{"compound": "ScHfTi4", "space_group": "P-6", "method": "r2SCAN+SOC", "remark": "doubtful: the cell and its end members may not have kept one structure", "energy of mixing from ScTi5 and ScHf5 in the P-62m structure [meV/atom]": 18.75}